Task: estimate the r2SCAN+rVV10//rev-vdW-DF2 result for the reaction Mo(C6H6)2* → Mo(cyclo[CCHCHCHCHCH])(C6H6)* + H* on Si-terminated Mo3Si(110) (remark: the same calculation in rev-vdW-DF2 missed its lab check; the barrier may be too low, as DFT didn't follow the whole path).
Answer: forward activation barrier from the adsorbed reactant 0.68 eV and transition-state level on the energy profile, with the gas-phase reactant as zero -0.43 eV

Task: estimate the r2SCAN+rVV10//rev-vdW-DF2 result for the reaction O2* → 2 O* on Ru/Si-terminated CsCl-type RuSi(110) (remark: not checked against measurements).
Answer: energy of reaction with all species adsorbed separately -4.03 eV

Task: estimate the r2SCAN ΔSCF on r2SCAN+rVV10 geometries result for a C atom (in C7H10Pt; bonded to 3 H and Pt) of reacted Pt(MeCp)Me3 (split into C7H10Pt (on Co) and 2 × CH3 (on Co)) on adsorbate-free Co (0001) facet (surface concentration Γ = 1.19 nm⁻²) (remark: its lab check passed, but had no case like this; other products may be lower).
Answer: binding energy of the C 1s photoemission line (zero at the Fermi level, calibrated using one measured line) 283.15 eV

Task: estimate the HSE06 ΔSCF on r2SCAN+rVV10 geometries result for a surface Al atom (bonded to 3 N, and to F of the adsorbate; 2.0 Å below the adsorbate-free surface's top heavy atom) beside reacted F2 (split into HF (with H from the slab, with no bond to the surface) and F (on Al)) on AlN(0001) slab with a mixed top termination of 75% Al–NH2 and 25% Al–NH3 (surface concentration Γ = 1.00 nm⁻²) (remark: its lab check passed, but had no case like this; the slab has an unscreened polarization field; the slab's own field lowers the top's lines by roughly 0.55 eV against the substrate's; its calibration, in a metal, may not carry over; other products may be lower).
Answer: Al 2p3/2 BE (vs. E_vac of the adsorbate-free surface, one-point calibration to experiment) 77.50 eV

Task: estimate the optB88-vdW//rev-vdW-DF2 result for the overall reaction Ru(CO)5(g) + 5 O3(g) → Ru(s) + 5 CO2(g) + 5 O2(g) (remark: this method missed its lab check, putting depositions too far uphill).
Answer: E_elec(products) − E_elec(reactants) -19.22 eV, reaction free energy at 200 °C with each gas at 1 bar -21.33 eV, reaction free energy at 300 °C with each gas at 1 bar -21.80 eV and reaction free energy at 400 °C with each gas at 1 bar -22.25 eV

Q: What does RPBE ΔSCF on r2SCAN+rVV10 geometries give for a C atom (bonded to 3 H and N; one of 2 alike) of intact adsorbed HNMe2 on Ir(111) slab with a p(2×2) array of O adatoms in threefold fcc positions (¼ monolayer) (surface concentration Γ = 0.98 nm⁻²) (remark: its lab check passed, but had no case like this)?
A: The binding energy of the C 1s photoemission line (zero at the Fermi level, calibrated using one measured line) is 285.29 eV.

Q: What does r2SCAN+rVV10 give for the reaction Si-C + H2O → Si-OH + H-C of one molecule with one Si-C bond in hydrogenated amorphous silicon carbonitride (a-SiCN:H, 39 at.% H, Si36N22C28H54 cell) (single typical site: bond length 1.89 Å, Si under attack with 3 N and 1 C neighbors, departing C with 2 H and 2 Si neighbors and angles to the bond of 107°, 110° and 115°) (remark: the glass is a bond-switching model)?
A: The zero-point vibrational energy correction for the pre-reactive complex with respect to the separated molecule and glass is 0.07 eV, the ZPE correction to the TS energy (relative to the gas-phase molecule and the empty glass) is -0.06 eV and the ΔZPE of reaction (vs. free molecule + bare glass) is 0.15 eV.

Task: estimate the DFT (r2SCAN) result for an O atom (bonded to 2 In and 2 Zn; 3.35 Å from the defect) at an O vacancy holding one H (charge +1; as H on metal; the missing O was bonded to 3 In and 1 Ga; nearest metals Ga at 1.9 Å, In at 2.2 Å, In at 2.4 Å, In at 2.6 Å and Zn at 3.3 Å) in a-InGaZnO4 (low density, 5.53 g/cc) (remark: not checked against measurements; a learned potential made the glass; includes a lasting rearrangement of the glass; without the cell's charged background, about 0.2 eV higher per unit of positive charge; with the core hole its sign may differ).
Answer: O 1s binding energy shift in the initial-state approximation, relative to the O mean in the pristine film -0.27 eV and initial-state ΔBE(O 1s) vs. the same atom without the defect 0.08 eV

Q: What does ωB97M-V/SMD//B3LYP-D4 with no outer waters give for the aqueous conversion of [Pb(C4H4O6)(H2O)] (distorted seesaw, singlet, ligand bound by 1 alcohol OH and 2 carboxyl O, protonated at alcohol O and coordinated alcohol O) to [Pb(C4H4O6)(H2O)3] (square pyramidal, singlet, ligand bound by 2 carboxyl O, protonated at alcohol O ×2) (balanced by liquid water; ligand, in any protonation state: L-tartrate) (remark: not checked against measurements)?
A: The standard Gibbs free energy change at 25 °C is 17.2 kJ/mol.

Q: What does harmonic transition-state theory on optB88-vdW//rev-vdW-DF2 give for the reaction CH2CCHC* → CH2CCC* + H* on Co/Si-terminated CoSi(100) (remark: the same calculation in rev-vdW-DF2 missed its lab check on barriers)?
A: The log10 k_fwd (s⁻¹) at 200 °C is 1.3, the log10 k_fwd (s⁻¹) at 300 °C is 3.4, the log10 k_fwd (s⁻¹) at 400 °C is 4.9 and the log10 of the reverse rate coefficient in s⁻¹ per surface site at 300 °C, for unit coverages of the reacting species is 8.5.

Task: estimate the DFT (r2SCAN) result for the extrinsic (extra-plane) stacking fault on (0001) in BN in P6_3mc (remark: not checked against measurements).
Answer: fault energy per unit area -345 mJ/m² and unrelaxed fault energy -320 mJ/m²

Q: What does DFT (r2SCAN) give for an In atom (bonded to 6 O at 2.09 to 2.26 Å) in amorphous In-Ga-Zn oxide (In:Ga:Zn = 5:1:3) (defect-free, quenched sample 1) (remark: such values missed their lab check, which had only other elements; a learned potential made the glass)?
A: The C_Q (e²qQ/h) of ¹¹⁵In is 114 MHz and the asymmetry parameter of the nuclear quadrupole interaction is 0.80.

Q: What does DFT (r2SCAN) give for a Zn atom (bonded to 4 O; 2.75 Å from the defect) at an O vacancy (charge +2; the missing O was bonded to 1 In, 1 Ga and 2 Zn; nearest metals Zn at 2.4 Å, In at 2.5 Å, Zn at 2.7 Å, Zn at 2.9 Å and Ga at 3.0 Å) in amorphous oxide with a metal composition of In:Ga:Zn = 1:1:2 (remark: such values missed their lab check; a learned potential made the glass; includes a lasting rearrangement of the glass)?
A: The ⁶⁷Zn C_Q is 35.1 MHz and the asymmetry parameter of the nuclear quadrupole interaction is 0.85.

Q: What does r2SCAN + harmonic transition-state theory give for an oxygen vacancy close to the Si(001)–SiO2 interface in structural model 2 (5.0 Å into the amorphous SiO2 from interface 1, total charge +1, reaction: Si-H-Si → Si-Si + H on a nearby anion) (remark: one path at one site in one model; only H's modes are counted; no tunnelling; not checked against measurements)?
A: The forward-rate isotope ratio, H over D, at T = 125 °C is 1.7 and the forward-rate isotope ratio, H over D, at T = 400 °C is 1.5.

Q: What does r2SCAN+rVV10 give for initially bare anatase TiO2(101), after adsorbing 7.8 HCl per nm² (1.16 nm² cell) (remark: from a provisional projection)?
A: The average ICOHP of the H-O bonds for added H coordinated to 1 O is -9.17 eV and the avg. H-O bond order from ICOBI, added H on 1 O is 0.74.

Task: estimate the RPBE result for the H_i–C_S complex in molybdenite (MoS2) in P6_3/mmc (2H polytype, at the measured lattice, charge -1, C3v symmetry, local vibrational mode: the 3rd highest of 5).
Answer: harmonic frequency 612 cm^-1

Q: What does DFT-PBEsol give for Pca2₁ Hf0.5Zr0.5O2 with 3.12% Ba on cation sites, compensated by vacancies on 1.56% of O sites ((111) film, -3% biaxial strain, Zr16Hf15BaO63 SQS cell, single domain, axis 1 = long axis, axis 3 ∥ P (fluorite reference)) (remark: not checked against measurements)?
A: The elastic constant C11 is 411 GPa, the elastic constant C22 is 362 GPa, the elastic constant C33 is 340 GPa, the elastic constant C23 is 119 GPa, the elastic constant C13 is 135 GPa and the elastic constant C12 is 172 GPa.

Q: What does HSE06 on r2SCAN+rVV10 geometries give for wurtzite AlN with Zn on 16.7% of the cation sites and Ta on 8.33% of the cation sites (stress-free, one quasi-random Al36Zn8Ta4N48 cell, uniform polarization reversal through the layered hexagonal structure)?
A: The computed band gap Eg (at the transition state) is 1.79 eV.

Q: What does DFT (r2SCAN) give for wurtzite GaN with La on 33.3% of the cation sites ((0001) film at +2% biaxial strain, one quasi-random Ga32La16N48 cell, single domain) (remark: not checked against measurements; functionals disagree widely)?
A: The e33 is 1.06 C m⁻².

Q: What does r2SCAN-D4/SMD//B3LYP-D4 give for the reaction in water in which H2O2 oxidizes the Si–H bond of SiH(SiH3)2–H (a molecular model of silicon) (3 additional explicit water molecules, 1 M etchant, stepwise oxidation) (remark: this method missed its lab check)?
A: The effective activation Gibbs energy at 25 °C (maximum rise above the lowest preceding minimum, reactants included) is 103.1 kJ/mol and the log10 of the reaction rate per bond in 1/s from the Eyring equation at 25 °C with 1 M etchant is -5.3.

Task: estimate the DFT-PBEsol result for a single W adatom on Mo(110) with Co in a quarter of its top layer (remark: not checked against measurements; the added element's arrangement is assumed).
Answer: adatom migration barrier for hopping in the most favourable direction 1.477 eV and adatom–surface atom exchange barrier, Eex 0.945 eV

Q: What does DD-PBE0 on HSE06 geometries give for V_Al in theta-Al2O3 in C2/m (q = +2, S = 3/2, 4-fold coordinated Al site with a mean O–Al distance of 1.77 Å, approximate C1 symmetry) (remark: a lower, rearranged state exists; the state is in doubt; the ground state is unsure)?
A: The total spin population on the Al atoms is -0.04 electrons and the total spin population on the O atoms is 3.04 electrons.

Q: What does r2SCAN+rVV10 give for the etch step Cl(g) → Cl (on its neighbour Si), with the surface's Ge-Si parted (the first reaction of Cl• near the Ge-Si dimer bond of (*Si)2(*SiCl)GeCl) on Si0.5Ge0.5(100)(2×1) with one Cl per dimer atom (1.22 nm² cell, Si site starting with one 2.04 Å bond to Cl and 2.38, 2.39 and 2.46 Å bonds to Ge) (remark: not checked against measurements; one random arrangement of the alloy; without the halogen atom's spin-orbit coupling)?
A: The adsorption energy E_ads prior to reaction, with negative values for exothermic adsorption is -0.25 eV.

Q: What does HSE06 on r2SCAN+rVV10 geometries give for niobium-doped 2H-WS2 (P63/mmc) at a doping concentration of 2.3×10²¹ cm⁻³ (12.5% of W sites) (layered crystal in bulk form, neutral dopant superlattice, r2SCAN+rVV10 cell parameters of the undoped host, SOC excluded) (remark: not checked against measurements)?
A: The center of the conduction-band Nb d level relative to the valence band edge is 2.92 eV, the energy above the valence band edge of the bottom of the conduction-band Nb d level is 2.68 eV, the upper edge of the Nb d level in the conduction band relative to the VBM is 2.95 eV, the occupancy of the Nb d level in the conduction band is 0.0 % and the Nb-projected weight of the Nb d resonance in the conduction band is 34 %.

Q: What does DFT (r2SCAN) give for a Ga atom (bonded to 4 O; 2.95 Å from the defect) at an O vacancy (charge +2; the missing O was bonded to 2 Ga and 1 Zn; nearest metals Zn at 2.6 Å, Ga at 2.9 Å, Ga at 3.0 Å, Ga at 3.1 Å and Ga at 3.2 Å) in Ga-Zn-O in the amorphous phase (Ga:Zn at. ratio 2:1) (remark: not checked against measurements; a learned potential made the glass; without the cell's charged background, about 0.2 eV higher per unit of positive charge; with the core hole its sign may differ)?
A: The Ga 1s binding energy shift in the initial-state approximation, relative to the Ga mean in the pristine film is 0.34 eV and the initial-state ΔBE(Ga 1s) vs. the same atom without the defect is 0.34 eV.

Task: estimate the r2SCAN+rVV10//rev-vdW-DF2 result for the reaction SiC* → C* + Si* on Si-terminated NiSi2(111) (remark: not checked against measurements).
Answer: energy of reaction with all species adsorbed separately 0.53 eV

Q: What does DFT (r2SCAN) give for an O atom (bonded to 1 In and 3 Zn; 2.94 Å from the defect) at an O vacancy holding two H (charge +2; as one H on metal and a hydroxyl; the missing O was bonded to 2 In and 2 Zn; nearest metals In at 2.0 Å, Zn at 2.1 Å, In at 2.7 Å, Zn at 3.3 Å and Zn at 3.4 Å) in In-Zn-O in the amorphous phase (In:Zn at. ratio 2:1) (remark: not checked against measurements; a learned potential made the glass; without the cell's charged background, about 0.2 eV higher per unit of positive charge; with the core hole its sign may differ)?
A: The O 1s binding energy shift in the initial-state approximation, relative to the O mean in the pristine film is -0.20 eV and the initial-state ΔBE(O 1s) vs. the same atom without the defect is 0.04 eV.

Task: estimate the HSE06//r2SCAN+rVV10 result for the reaction HF(g) → HF(surface, split or whole) on HF-dosed SiO2 (0001) surface (α-quartz, initially 9.7 geminal Si-OH per nm²) after adsorption of 1.4 HF per nm² (in-plane supercell area: 1.44 nm2) (remark: not checked against measurements).
Answer: average ΔE of reaction over the coverage range from zero to the present coverage -0.60 eV and mean reaction energy between 0.7 nm⁻² and this coverage -0.60 eV

Q: What does r2SCAN with a full core hole give for an O atom (of a hydroxyl; neighbours Ga at 1.99 Å (which has 4 O), Zn at 2.03 Å (4 O), Zn at 2.15 Å (4 O); H at 0.969 Å; 0.97 Å from the defect) at interstitial H (charge +1; as a hydroxyl; nearest metals Ga at 2.4 Å, Zn at 2.4 Å, Zn at 2.6 Å, Ga at 3.2 Å and Zn at 3.4 Å) in amorphous oxide with a metal composition of In:Ga:Zn = 1:3:6 (1 eV line broadening, absolute energy scale set by the measured peak of ZnO) (remark: such values missed their lab check; a learned potential made the glass)?
A: The photon energy at which the O K-edge absorption cross section first reaches 0.25 Mb is 533.89 eV, the centroid energy of the O K-edge absorption spectrum between 528 and 548 eV is 539.41 eV, the oxygen K-edge absorption peak energy (1st of 3 peaks) is 535.7 eV, the absorption peak position E_peak at the O K edge (peak 2 of 3) is 539.3 eV and the energy position of peak 3 of 3 in the O K-edge absorption spectrum is 544.1 eV.

Q: What does DD-RSH-CAM give for Au on Ge's site in diamond-cubic Ge in Fd-3m (remark: an unsure finite-size correction; this method missed its lab check on levels)?
A: The ZPL energy for electron capture by the 0 charge state is 0.39 eV.

Q: What does harmonic transition-state theory on rev-vdW-DF2 give for the Ta(NH3)F5*-to-Ta(NH2)(HF)F4* step on an ε-TaN(10-11) slab terminated by N atoms (remark: this method missed its lab check on barriers; the barrier may be far too high, as the path may not begin at the reactant's lowest pose; only an estimate, as no saddle converged)?
A: The log10 k_fwd (s⁻¹) at 200 °C is -12.5, the log10 k_fwd (s⁻¹) at 300 °C is -8.0, the log10 k_fwd (s⁻¹) at 400 °C is -4.8 and the log10(k_rev/s⁻¹) at 300 °C is 1.3.

Task: estimate the LAK on r2SCAN geometries result for an O atom (bonded to 3 In and 1 Ga at 1.88 to 2.34 Å) in In-Ga-O in the amorphous phase (In:Ga at. ratio 3:1) (pristine structure from quench run 4) (remark: such values missed their lab check; a learned potential made the glass).
Answer: ¹⁷O C_Q -2.92 MHz